First-principles data

the gas-phase reaction AlH(CH3O)(CH3) + CH3OH → AlH(CH3O)2 + CH4 was studied in transition-state theory with Eckart tunneling on ωB97M-V//ωB97X-D3(BJ) (remark: this method missed its lab check on rates; overstated, as the saddle lies below the reactants), where its log₁₀ of the second-order rate constant (cm³ molecule⁻¹ s⁻¹) in the infinite-pressure limit at 100 °C equals -13.1, its log₁₀ of the second-order rate constant (cm³ molecule⁻¹ s⁻¹) in the infinite-pressure limit at 200 °C equals -13.4, its log₁₀ of the second-order rate constant (cm³ molecule⁻¹ s⁻¹) in the infinite-pressure limit at 300 °C equals -13.6 and its log₁₀ of the second-order rate constant (cm³ molecule⁻¹ s⁻¹) in the infinite-pressure limit at 400 °C equals -13.6.
Within transition-state theory with Eckart tunneling on PBE0-D3(BJ)//ωB97X-D3(BJ), the gas-phase oxidative addition Rh(hfac)(CO) + CH3OH → RhH(CH3O)(hfac)(CO), hfac = 1,1,1,5,5,5-hexafluoropentane-2,4-dionate (hfac: hexafluoroacetylacetonate) (remark: the same calculation in ωB97M-V missed its lab check on rates; may be far slower at low pressure) is found to have a log₁₀ of the second-order rate constant (cm³ molecule⁻¹ s⁻¹) in the infinite-pressure limit at 100 °C of -16.2, a log₁₀ of the second-order rate constant (cm³ molecule⁻¹ s⁻¹) in the infinite-pressure limit at 200 °C of -16.0, a log₁₀ of the second-order rate constant (cm³ molecule⁻¹ s⁻¹) in the infinite-pressure limit at 300 °C of -15.7 and a log₁₀ of the second-order rate constant (cm³ molecule⁻¹ s⁻¹) in the infinite-pressure limit at 400 °C of -15.5.
the silyl-transfer reaction WO2Cl2 + SiHCl3 → WO2(SiCl3)Cl + HCl in the gas phase was studied in transition-state theory with Eckart tunneling on ωB97M-V//ωB97X-D3(BJ) (remark: not checked against measurements), where its log₁₀ of the second-order rate constant (cm³ molecule⁻¹ s⁻¹) in the infinite-pressure limit at 100 °C equals -40.9, its log₁₀ of the second-order rate constant (cm³ molecule⁻¹ s⁻¹) in the infinite-pressure limit at 200 °C equals -35.4, its log₁₀ of the second-order rate constant (cm³ molecule⁻¹ s⁻¹) in the infinite-pressure limit at 300 °C equals -31.7 and its log₁₀ of the second-order rate constant (cm³ molecule⁻¹ s⁻¹) in the infinite-pressure limit at 400 °C equals -29.1.
the gas-phase ligand exchange BBr3 + TiCl4 → BBr2Cl + TiBrCl3 was studied in transition-state theory with Eckart tunneling on PBE0-D3(BJ)//ωB97X-D3(BJ) (remark: not checked against measurements), where its log₁₀ of the second-order rate constant (cm³ molecule⁻¹ s⁻¹) in the infinite-pressure limit at 100 °C equals -18.9, its log₁₀ of the second-order rate constant (cm³ molecule⁻¹ s⁻¹) in the infinite-pressure limit at 200 °C equals -18.0, its log₁₀ of the second-order rate constant (cm³ molecule⁻¹ s⁻¹) in the infinite-pressure limit at 300 °C equals -17.4 and its log₁₀ of the second-order rate constant (cm³ molecule⁻¹ s⁻¹) in the infinite-pressure limit at 400 °C equals -17.0.
Within transition-state theory with Eckart tunneling on r2SCAN-D4//ωB97X-D3(BJ) (ωB97X-V for some structures), the gas-phase ligand exchange W((CH3)3CN)2(N(CH3)2)2 + AlH3 → WH((CH3)3CN)2(N(CH3)2) + AlH2(N(CH3)2) (remark: not checked against measurements; in ωB97M-V at 300 °C it's limited by collisions, so only an upper bound; overstated, as the saddle lies below the reactants; the pair may be trapped as a complex) is found to have a log₁₀ of the second-order rate constant (cm³ molecule⁻¹ s⁻¹) in the infinite-pressure limit at 100 °C of -9.4, a log₁₀ of the second-order rate constant (cm³ molecule⁻¹ s⁻¹) in the infinite-pressure limit at 200 °C of -9.3, a log₁₀ of the second-order rate constant (cm³ molecule⁻¹ s⁻¹) in the infinite-pressure limit at 300 °C of -9.3 and a log₁₀ of the second-order rate constant (cm³ molecule⁻¹ s⁻¹) in the infinite-pressure limit at 400 °C of -9.3.
Within transition-state theory with Eckart tunneling on CCSD(T)//ωB97X-D3(BJ), the gas-phase reaction Ta(CH3)3Cl2 + N2H4 → Ta(NH2NH)(CH3)3Cl + HCl (remark: the same calculation in ωB97M-V missed its lab check on rates; one step's saddle wasn't found in DFT; its basis overbinds saddles with such heavy atoms, so the barrier is probably too low) is found to have a log₁₀ of the second-order rate constant (cm³ molecule⁻¹ s⁻¹) in the infinite-pressure limit at 100 °C of -14.5, a log₁₀ of the second-order rate constant (cm³ molecule⁻¹ s⁻¹) in the infinite-pressure limit at 200 °C of -14.5, a log₁₀ of the second-order rate constant (cm³ molecule⁻¹ s⁻¹) in the infinite-pressure limit at 300 °C of -14.4 and a log₁₀ of the second-order rate constant (cm³ molecule⁻¹ s⁻¹) in the infinite-pressure limit at 400 °C of -14.4.
Within transition-state theory with Eckart tunneling on ωB97M-V//ωB97X-D3(BJ), the gas-phase protolysis SiF2I2 + HI → SiFI3 + HF (remark: this method missed its lab check on rates) is found to have a log₁₀ of the second-order rate constant (cm³ molecule⁻¹ s⁻¹) in the infinite-pressure limit at 100 °C of -38.4, a log₁₀ of the second-order rate constant (cm³ molecule⁻¹ s⁻¹) in the infinite-pressure limit at 200 °C of -33.2, a log₁₀ of the second-order rate constant (cm³ molecule⁻¹ s⁻¹) in the infinite-pressure limit at 300 °C of -29.9 and a log₁₀ of the second-order rate constant (cm³ molecule⁻¹ s⁻¹) in the infinite-pressure limit at 400 °C of -27.5.
Within transition-state theory with Eckart tunneling on CCSD(T)//ωB97X-D3(BJ), RhHCl2 + SiH4 → RhH2Cl + SiH3Cl (gas-phase ligand exchange) (remark: not checked against measurements; a large T1 diagnostic; the pair may lose H2 instead; needs a change of spin, so may be far slower; a path in another spin may be far faster; its basis overbinds saddles with such heavy atoms, so the barrier is probably too low) is found to have a log10 of the triplet-channel high-pressure limiting rate coefficient in cm³ molecule⁻¹ s⁻¹ at 100 °C of -23.2, a log10 of the triplet-channel high-pressure limiting rate coefficient in cm³ molecule⁻¹ s⁻¹ at 200 °C of -21.1, a log10 of the triplet-channel high-pressure limiting rate coefficient in cm³ molecule⁻¹ s⁻¹ at 300 °C of -19.7 and a log10 of the triplet-channel high-pressure limiting rate coefficient in cm³ molecule⁻¹ s⁻¹ at 400 °C of -18.7.
Within transition-state theory with Eckart tunneling on PW6B95-D3(BJ)//ωB97X-D3(BJ), Ti(CH3)Br3 + Al(CH3)3 → Ti(CH3)2Br2 + Al(CH3)2Br (gas-phase ligand exchange) (remark: not checked against measurements; a lower saddle may exist; overstated, as the saddle lies below the reactants) is found to have a log₁₀ of the second-order rate constant (cm³ molecule⁻¹ s⁻¹) in the infinite-pressure limit at 100 °C of -15.1, a log₁₀ of the second-order rate constant (cm³ molecule⁻¹ s⁻¹) in the infinite-pressure limit at 200 °C of -15.1, a log₁₀ of the second-order rate constant (cm³ molecule⁻¹ s⁻¹) in the infinite-pressure limit at 300 °C of -15.1 and a log₁₀ of the second-order rate constant (cm³ molecule⁻¹ s⁻¹) in the infinite-pressure limit at 400 °C of -15.1.
the gas-phase ligand exchange WOF4 + SiCl(CH3)3 → WOClF3 + SiF(CH3)3 was studied in transition-state theory with Eckart tunneling on r2SCAN-D4//ωB97X-D3(BJ) (remark: not checked against measurements), where its log₁₀ of the second-order rate constant (cm³ molecule⁻¹ s⁻¹) in the infinite-pressure limit at 100 °C equals -23.9, its log₁₀ of the second-order rate constant (cm³ molecule⁻¹ s⁻¹) in the infinite-pressure limit at 200 °C equals -22.0, its log₁₀ of the second-order rate constant (cm³ molecule⁻¹ s⁻¹) in the infinite-pressure limit at 300 °C equals -20.8 and its log₁₀ of the second-order rate constant (cm³ molecule⁻¹ s⁻¹) in the infinite-pressure limit at 400 °C equals -20.0.
the gas-phase abstraction IrCl(CO)3 + SiH3 → Ir(CO)3 + SiH3Cl was studied in transition-state theory with Eckart tunneling on PBE0-D3(BJ)//ωB97X-D3(BJ) (remark: not checked against measurements; in ωB97M-V at 300 °C it's limited by collisions, so only an upper bound; overstated, as the saddle lies below the reactants; strong spin-orbit coupling is left out), where its log₁₀ of the second-order rate constant (cm³ molecule⁻¹ s⁻¹) in the infinite-pressure limit at 100 °C equals -9.4, its log₁₀ of the second-order rate constant (cm³ molecule⁻¹ s⁻¹) in the infinite-pressure limit at 200 °C equals -9.3, its log₁₀ of the second-order rate constant (cm³ molecule⁻¹ s⁻¹) in the infinite-pressure limit at 300 °C equals -9.3 and its log₁₀ of the second-order rate constant (cm³ molecule⁻¹ s⁻¹) in the infinite-pressure limit at 400 °C equals -9.5.
the gas-phase abstraction Ir(ethylcyclopentadienyl)(CO)2 + NH2 → Ir(cyclo[C(CH2CH2)CHCHCHCH])(CO)2 + NH3 was studied in transition-state theory with Eckart tunneling on PBE0-D3(BJ)//ωB97X-D3(BJ) (remark: not checked against measurements), where its log₁₀ of the second-order rate constant (cm³ molecule⁻¹ s⁻¹) in the infinite-pressure limit at 100 °C equals -15.4, its log₁₀ of the second-order rate constant (cm³ molecule⁻¹ s⁻¹) in the infinite-pressure limit at 200 °C equals -15.1, its log₁₀ of the second-order rate constant (cm³ molecule⁻¹ s⁻¹) in the infinite-pressure limit at 300 °C equals -14.9 and its log₁₀ of the second-order rate constant (cm³ molecule⁻¹ s⁻¹) in the infinite-pressure limit at 400 °C equals -14.6.
the silyl-transfer reaction SnCl2 + Si2Cl6 → Sn(SiCl3)Cl + SiCl4 in the gas phase was studied in transition-state theory with Eckart tunneling on ωB97M-V//ωB97X-D3(BJ) (remark: not checked against measurements), where its log₁₀ of the second-order rate constant (cm³ molecule⁻¹ s⁻¹) in the infinite-pressure limit at 100 °C equals -33.0, its log₁₀ of the second-order rate constant (cm³ molecule⁻¹ s⁻¹) in the infinite-pressure limit at 200 °C equals -29.3, its log₁₀ of the second-order rate constant (cm³ molecule⁻¹ s⁻¹) in the infinite-pressure limit at 300 °C equals -26.9 and its log₁₀ of the second-order rate constant (cm³ molecule⁻¹ s⁻¹) in the infinite-pressure limit at 400 °C equals -25.1.
Within transition-state theory with Eckart tunneling on CCSD(T)//ωB97X-D3(BJ), the gas-phase reaction Si(OCH3)2(OH)2 + H2O → Si(OCH3)(OH)3 + CH3OH (remark: the same calculation in ωB97M-V missed its lab check on rates) is found to have a log₁₀ of the second-order rate constant (cm³ molecule⁻¹ s⁻¹) in the infinite-pressure limit at 100 °C of -27.0, a log₁₀ of the second-order rate constant (cm³ molecule⁻¹ s⁻¹) in the infinite-pressure limit at 200 °C of -24.4, a log₁₀ of the second-order rate constant (cm³ molecule⁻¹ s⁻¹) in the infinite-pressure limit at 300 °C of -22.7 and a log₁₀ of the second-order rate constant (cm³ molecule⁻¹ s⁻¹) in the infinite-pressure limit at 400 °C of -21.5.
Within transition-state theory with Eckart tunneling on r2SCAN-D4//ωB97X-D3(BJ), the gas-phase reaction Sn(CH3)3(OH) + H2O → Sn(CH3)2(OH)2 + CH4 (remark: the same calculation in ωB97M-V missed its lab check on rates) is found to have a log₁₀ of the second-order rate constant (cm³ molecule⁻¹ s⁻¹) in the infinite-pressure limit at 100 °C of -28.8, a log₁₀ of the second-order rate constant (cm³ molecule⁻¹ s⁻¹) in the infinite-pressure limit at 200 °C of -25.8, a log₁₀ of the second-order rate constant (cm³ molecule⁻¹ s⁻¹) in the infinite-pressure limit at 300 °C of -23.7 and a log₁₀ of the second-order rate constant (cm³ molecule⁻¹ s⁻¹) in the infinite-pressure limit at 400 °C of -22.2.
the gas-phase silylation Pt(MeCp)(CH3)3 + Si2Cl6 → Pt(SiCl3)(MeCp)(CH3)2 + SiCl3CH3 was studied in transition-state theory with Eckart tunneling on PBE0-D3(BJ)//ωB97X-D3(BJ) (remark: not checked against measurements; part of the path wasn't followed, so the barrier may be higher; a far lower saddle may exist), where its log₁₀ of the second-order rate constant (cm³ molecule⁻¹ s⁻¹) in the infinite-pressure limit at 100 °C equals -44.6, its log₁₀ of the second-order rate constant (cm³ molecule⁻¹ s⁻¹) in the infinite-pressure limit at 200 °C equals -38.7, its log₁₀ of the second-order rate constant (cm³ molecule⁻¹ s⁻¹) in the infinite-pressure limit at 300 °C equals -34.8 and its log₁₀ of the second-order rate constant (cm³ molecule⁻¹ s⁻¹) in the infinite-pressure limit at 400 °C equals -32.1.
the insertion reaction MoO2Cl2 + GeH2 → MoO2(GeH2Cl)Cl in the gas phase was studied in transition-state theory with Eckart tunneling on CCSD(T)//ωB97X-D3(BJ) (remark: the same calculation in ωB97M-V missed its lab check on rates; in ωB97M-V at 300 °C it's limited by collisions, so only an upper bound; overstated, as the saddle lies below the reactants; may be far slower at low pressure; its basis overbinds saddles with such heavy atoms, so the barrier is probably too low), where its log₁₀ of the second-order rate constant (cm³ molecule⁻¹ s⁻¹) in the infinite-pressure limit at 100 °C equals -9.5, its log₁₀ of the second-order rate constant (cm³ molecule⁻¹ s⁻¹) in the infinite-pressure limit at 200 °C equals -9.5, its log₁₀ of the second-order rate constant (cm³ molecule⁻¹ s⁻¹) in the infinite-pressure limit at 300 °C equals -9.4 and its log₁₀ of the second-order rate constant (cm³ molecule⁻¹ s⁻¹) in the infinite-pressure limit at 400 °C equals -9.4.
the gas-phase reaction SiHCl3 + HBr → SiBrCl3 + H2 was studied in transition-state theory with Eckart tunneling on CCSD(T)//ωB97X-D3(BJ) (remark: the same calculation in ωB97M-V missed its lab check on rates; its basis overbinds saddles with such heavy atoms, so the barrier is probably too low), where its log₁₀ of the second-order rate constant (cm³ molecule⁻¹ s⁻¹) in the infinite-pressure limit at 100 °C equals -39.2, its log₁₀ of the second-order rate constant (cm³ molecule⁻¹ s⁻¹) in the infinite-pressure limit at 200 °C equals -33.7, its log₁₀ of the second-order rate constant (cm³ molecule⁻¹ s⁻¹) in the infinite-pressure limit at 300 °C equals -30.1 and its log₁₀ of the second-order rate constant (cm³ molecule⁻¹ s⁻¹) in the infinite-pressure limit at 400 °C equals -27.5.
the gas-phase protolysis Rh(C2H4)2(acac) + N2H4 → Rh(NH2NH)(C2H4)2 + Hacac (Hacac: acetylacetone (enol), acac: acetylacetonate) was studied in transition-state theory with Eckart tunneling on ωB97M-V//ωB97X-D3(BJ) (remark: this method missed its lab check on rates; a lower saddle may exist; another path may be far faster), where its log₁₀ of the second-order rate constant (cm³ molecule⁻¹ s⁻¹) in the infinite-pressure limit at 100 °C equals -27.1, its log₁₀ of the second-order rate constant (cm³ molecule⁻¹ s⁻¹) in the infinite-pressure limit at 200 °C equals -24.4, its log₁₀ of the second-order rate constant (cm³ molecule⁻¹ s⁻¹) in the infinite-pressure limit at 300 °C equals -22.6 and its log₁₀ of the second-order rate constant (cm³ molecule⁻¹ s⁻¹) in the infinite-pressure limit at 400 °C equals -21.3.
Within transition-state theory with Eckart tunneling on PBE0-D3(BJ)//ωB97X-D3(BJ), the gas-phase oxidative addition Ru(CH2CHCH2)2 + CH3OH → RuH(CH2CHCH2)2(CH3O) (remark: the same calculation in ωB97M-V missed its lab check on rates; may be far slower at low pressure) is found to have a log₁₀ of the second-order rate constant (cm³ molecule⁻¹ s⁻¹) in the infinite-pressure limit at 100 °C of -18.4, a log₁₀ of the second-order rate constant (cm³ molecule⁻¹ s⁻¹) in the infinite-pressure limit at 200 °C of -17.6, a log₁₀ of the second-order rate constant (cm³ molecule⁻¹ s⁻¹) in the infinite-pressure limit at 300 °C of -17.0 and a log₁₀ of the second-order rate constant (cm³ molecule⁻¹ s⁻¹) in the infinite-pressure limit at 400 °C of -16.6.
Within transition-state theory with Eckart tunneling on ωB97M-V//ωB97X-D3(BJ), the gas-phase reaction Nb(CH3)3Cl2 + HCOOH → Nb(HCOO)(CH3)2Cl2 + CH4 (remark: this method missed its lab check on rates) is found to have a log₁₀ of the second-order rate constant (cm³ molecule⁻¹ s⁻¹) in the infinite-pressure limit at 100 °C of -18.0, a log₁₀ of the second-order rate constant (cm³ molecule⁻¹ s⁻¹) in the infinite-pressure limit at 200 °C of -17.4, a log₁₀ of the second-order rate constant (cm³ molecule⁻¹ s⁻¹) in the infinite-pressure limit at 300 °C of -17.1 and a log₁₀ of the second-order rate constant (cm³ molecule⁻¹ s⁻¹) in the infinite-pressure limit at 400 °C of -16.7.
the gas-phase protolysis Ga(CH3)3 + HBr → Ga(CH3)2Br + CH4 was studied in transition-state theory with Eckart tunneling on ωB97M-V//ωB97X-D3(BJ) (remark: this method missed its lab check on rates), where its log₁₀ of the second-order rate constant (cm³ molecule⁻¹ s⁻¹) in the infinite-pressure limit at 100 °C equals -15.7, its log₁₀ of the second-order rate constant (cm³ molecule⁻¹ s⁻¹) in the infinite-pressure limit at 200 °C equals -15.1, its log₁₀ of the second-order rate constant (cm³ molecule⁻¹ s⁻¹) in the infinite-pressure limit at 300 °C equals -14.7 and its log₁₀ of the second-order rate constant (cm³ molecule⁻¹ s⁻¹) in the infinite-pressure limit at 400 °C equals -14.4.
Within transition-state theory with Eckart tunneling on r2SCAN-D4//ωB97X-D3(BJ), the gas-phase ligand exchange PtH(CH3)(cod) + BH3 → PtH2(cod) + BH2CH3 (cod: 1,5-cyclooctadiene) (remark: not checked against measurements; overstated, as the saddle lies below the reactants) is found to have a log₁₀ of the second-order rate constant (cm³ molecule⁻¹ s⁻¹) in the infinite-pressure limit at 100 °C of -11.0, a log₁₀ of the second-order rate constant (cm³ molecule⁻¹ s⁻¹) in the infinite-pressure limit at 200 °C of -11.6, a log₁₀ of the second-order rate constant (cm³ molecule⁻¹ s⁻¹) in the infinite-pressure limit at 300 °C of -11.9 and a log₁₀ of the second-order rate constant (cm³ molecule⁻¹ s⁻¹) in the infinite-pressure limit at 400 °C of -12.2.
Within transition-state theory with Eckart tunneling on PW6B95-D3(BJ)//ωB97X-D3(BJ), the gas-phase ligand exchange Ru(Me-amd)2(CO)2 + SiH2I2 → Ru(Me-amd)I(CO)2 + SiH2IN(C(CH3)(NCH3))(CH3) (Me-amd: N,N'-dimethylacetamidinate) (remark: not checked against measurements; overstated, as the saddle lies below the reactants) is found to have a log₁₀ of the second-order rate constant (cm³ molecule⁻¹ s⁻¹) in the infinite-pressure limit at 100 °C of -15.7, a log₁₀ of the second-order rate constant (cm³ molecule⁻¹ s⁻¹) in the infinite-pressure limit at 200 °C of -16.0, a log₁₀ of the second-order rate constant (cm³ molecule⁻¹ s⁻¹) in the infinite-pressure limit at 300 °C of -16.2 and a log₁₀ of the second-order rate constant (cm³ molecule⁻¹ s⁻¹) in the infinite-pressure limit at 400 °C of -16.3.
Within transition-state theory with Eckart tunneling on ωB97M-V//ωB97X-D3(BJ), the gas-phase abstraction Nb(CH3O)5 + NH2 → Nb(CH3O)4(HCHO) + NH3 (remark: not checked against measurements; overstated, as the saddle lies below the reactants) is found to have a log₁₀ of the second-order rate constant (cm³ molecule⁻¹ s⁻¹) in the infinite-pressure limit at 100 °C of -12.2, a log₁₀ of the second-order rate constant (cm³ molecule⁻¹ s⁻¹) in the infinite-pressure limit at 200 °C of -12.6, a log₁₀ of the second-order rate constant (cm³ molecule⁻¹ s⁻¹) in the infinite-pressure limit at 300 °C of -12.8 and a log₁₀ of the second-order rate constant (cm³ molecule⁻¹ s⁻¹) in the infinite-pressure limit at 400 °C of -12.9.
Within transition-state theory with Eckart tunneling on ωB97M-V//ωB97X-D3(BJ), the gas-phase abstraction reaction between Pt(acac)2 and NH2 producing Pt(CH3C(O)CHC(CH2)O)(acac) plus NH3 (acac: acetylacetonate) (remark: not checked against measurements) is found to have a log₁₀ of the second-order rate constant (cm³ molecule⁻¹ s⁻¹) in the infinite-pressure limit at 100 °C of -16.1, a log₁₀ of the second-order rate constant (cm³ molecule⁻¹ s⁻¹) in the infinite-pressure limit at 200 °C of -15.5, a log₁₀ of the second-order rate constant (cm³ molecule⁻¹ s⁻¹) in the infinite-pressure limit at 300 °C of -15.1 and a log₁₀ of the second-order rate constant (cm³ molecule⁻¹ s⁻¹) in the infinite-pressure limit at 400 °C of -14.7.
Within transition-state theory with Eckart tunneling on ωB97M-V//ωB97X-D3(BJ), gas-phase H2S activation by RhCl3 through oxidative addition to yield RhH(SH)Cl3 (remark: this method missed its lab check on rates; a ground state's spin is unsure; needs a change of spin, so may be far slower; another path, which needs no crossing of spins, may set the rate; may be far slower at low pressure) is found to have a log10 of the triplet-channel high-pressure limiting rate coefficient in cm³ molecule⁻¹ s⁻¹ at 100 °C of -18.0, a log10 of the triplet-channel high-pressure limiting rate coefficient in cm³ molecule⁻¹ s⁻¹ at 200 °C of -16.9, a log10 of the triplet-channel high-pressure limiting rate coefficient in cm³ molecule⁻¹ s⁻¹ at 300 °C of -16.2 and a log10 of the triplet-channel high-pressure limiting rate coefficient in cm³ molecule⁻¹ s⁻¹ at 400 °C of -15.6.
Within transition-state theory with Eckart tunneling on r2SCAN-D4//ωB97X-D3(BJ), the reaction RuOF4 + (CH3)3CNH2 → RuO((CH3)3CNH)F3 + HF in the gas phase (remark: the same calculation in ωB97M-V missed its lab check on rates; overstated, as the saddle lies below the reactants) is found to have a log₁₀ of the second-order rate constant (cm³ molecule⁻¹ s⁻¹) in the infinite-pressure limit at 100 °C of -9.5, a log₁₀ of the second-order rate constant (cm³ molecule⁻¹ s⁻¹) in the infinite-pressure limit at 200 °C of -9.5, a log₁₀ of the second-order rate constant (cm³ molecule⁻¹ s⁻¹) in the infinite-pressure limit at 300 °C of -10.0 and a log₁₀ of the second-order rate constant (cm³ molecule⁻¹ s⁻¹) in the infinite-pressure limit at 400 °C of -10.6.
Within transition-state theory with Eckart tunneling on PBE0-D3(BJ)//ωB97X-D3(BJ), the gas-phase oxidative addition RhCl3 + Si2H6 → Rh(SiH3)2Cl3 (remark: the same calculation in ωB97M-V missed its lab check on rates; in ωB97M-V at 300 °C it's limited by collisions, so only an upper bound; a ground state's spin is unsure; one step's saddle wasn't found in DFT; needs a change of spin, so may be far slower; overstated, as the saddle lies below the reactants; may be far slower at low pressure; a path in another spin may be far faster) is found to have a log10 of the triplet-channel high-pressure limiting rate coefficient in cm³ molecule⁻¹ s⁻¹ at 100 °C of -9.5, a log10 of the triplet-channel high-pressure limiting rate coefficient in cm³ molecule⁻¹ s⁻¹ at 200 °C of -9.4, a log10 of the triplet-channel high-pressure limiting rate coefficient in cm³ molecule⁻¹ s⁻¹ at 300 °C of -9.4 and a log10 of the triplet-channel high-pressure limiting rate coefficient in cm³ molecule⁻¹ s⁻¹ at 400 °C of -9.4.
Within transition-state theory with Eckart tunneling on PW6B95-D3(BJ)//ωB97X-D3(BJ), the gas-phase metathesis reaction Zr(N(CH3)2)4 + BH3 ⟶ ZrH(N(CH3)2)3 + BH2N(CH3)2 (remark: not checked against measurements; in ωB97M-V at 300 °C it's limited by collisions, so only an upper bound; a lower saddle may exist; overstated, as the saddle lies below the reactants; the pair may be trapped as a complex) is found to have a log₁₀ of the second-order rate constant (cm³ molecule⁻¹ s⁻¹) in the infinite-pressure limit at 100 °C of -9.2, a log₁₀ of the second-order rate constant (cm³ molecule⁻¹ s⁻¹) in the infinite-pressure limit at 200 °C of -9.2, a log₁₀ of the second-order rate constant (cm³ molecule⁻¹ s⁻¹) in the infinite-pressure limit at 300 °C of -9.1 and a log₁₀ of the second-order rate constant (cm³ molecule⁻¹ s⁻¹) in the infinite-pressure limit at 400 °C of -9.1.
Within transition-state theory with Eckart tunneling on r2SCAN-D4//ωB97X-D3(BJ), the gas-phase abstraction Cu(P(CH3)3)(acac) + Cl → Cu(P(CH2)(CH3)2)(acac) + HCl (acac: acetylacetonate) (remark: not checked against measurements; overstated, as the saddle lies below the reactants; the pair may be trapped as a complex) is found to have a log₁₀ of the second-order rate constant (cm³ molecule⁻¹ s⁻¹) in the infinite-pressure limit at 100 °C of -9.4, a log₁₀ of the second-order rate constant (cm³ molecule⁻¹ s⁻¹) in the infinite-pressure limit at 200 °C of -9.3, a log₁₀ of the second-order rate constant (cm³ molecule⁻¹ s⁻¹) in the infinite-pressure limit at 300 °C of -9.3 and a log₁₀ of the second-order rate constant (cm³ molecule⁻¹ s⁻¹) in the infinite-pressure limit at 400 °C of -9.3.
Within transition-state theory with Eckart tunneling on PW6B95-D3(BJ)//ωB97X-D3(BJ), the gas-phase reaction VCl4 + H2O2 → V(OOH)Cl3 + HCl (remark: the same calculation in ωB97M-V missed its lab check on rates) is found to have a log₁₀ of the second-order rate constant (cm³ molecule⁻¹ s⁻¹) in the infinite-pressure limit at 100 °C of -17.5, a log₁₀ of the second-order rate constant (cm³ molecule⁻¹ s⁻¹) in the infinite-pressure limit at 200 °C of -16.8, a log₁₀ of the second-order rate constant (cm³ molecule⁻¹ s⁻¹) in the infinite-pressure limit at 300 °C of -16.3 and a log₁₀ of the second-order rate constant (cm³ molecule⁻¹ s⁻¹) in the infinite-pressure limit at 400 °C of -15.9.